m-HfO2, substitutional osmium impurity at the hafnium site, total magnetic moment 1 μB for q = -3 and 0 μB for q = -4, metastable configuration at q = -3 by DD-r2SCAN (remark: one charge is never the lowest (negative U); such values missed their lab check) → classical (Franck-Condon) emission energy for radiative electron capture at charge -3 0.77 eV, vertical photoionisation energy for electron release from charge state -4 2.72 eV